Crystal & Case & Method & Remark & Result \\
\hline
shorted FeCAP made of (001)-oriented Pca21 Hf0.5Zr0.5O2 and Mo(110) electrodes & 8 cation planes thick, ordered alloy, bcc Mo strained to fit the film, abrupt single-domain model, polarization counted from cubic fluorite, with W in place of all the outermost cations and 1 O added for each outermost cation at its top interface, polarized away from the top interface, at the interface that the polarization points away from & r2SCAN+rVV10 & not checked against measurements; the film became distorted at an interface; the film reconstructed here & number of contacts from film O to electrode Mo, normalized by interface area 26.5 per nm²; min. contact length (film O to electrode Mo) 2.03 angstrom; mean contact distance between the film's oxygen and the electrode's molybdenum atoms 2.18 angstrom; number of contacts from film W to electrode Mo, normalized by interface area 24.0 per nm²; min. contact length (film W to electrode Mo) 2.76 angstrom; mean contact distance between the film's tungsten and the electrode's molybdenum atoms 3.26 angstrom \\
short-circuited MoN(0001)/Pca2_1-Hf0.5Zr0.5O2(001)/MoN(0001) heterostructure with each electrode terminated by its Mo plane & 8 cation planes thick, ordered alloy, NiAs-type MoN strained to fit the film, abrupt single-domain model, polarization counted from cubic fluorite, at the interface that the polarization points away from & r2SCAN+rVV10 & not checked against measurements; the electrode is strained by up to 8.1% & number of contacts from film O to electrode Mo, normalized by interface area 22.7 per nm²; min. contact length (film O to electrode Mo) 2.16 angstrom; mean contact distance between the film's oxygen and the electrode's molybdenum atoms 2.21 angstrom; number of contacts from film Hf to electrode Mo, normalized by interface area 11.4 per nm²; min. contact length (film Hf to electrode Mo) 2.96 angstrom; mean contact distance between the film's hafnium and the electrode's molybdenum atoms 3.55 angstrom \\
shorted FeCAP made of (001)-oriented Pca21 HfO2 and Mo(110) electrodes & 8 cation planes thick, bcc Mo strained to fit the film, abrupt single-domain model, polarization counted from cubic fluorite, at the interface that the polarization points toward & r2SCAN+rVV10 & not checked against measurements & number of contacts from film O to electrode Mo, normalized by interface area 8.9 per nm²; min. contact length (film O to electrode Mo) 2.06 angstrom; mean contact distance between the film's oxygen and the electrode's molybdenum atoms 2.14 angstrom; number of contacts from film Hf to electrode Mo, normalized by interface area 28.0 per nm²; min. contact length (film Hf to electrode Mo) 2.82 angstrom; mean contact distance between the film's hafnium and the electrode's molybdenum atoms 3.23 angstrom \\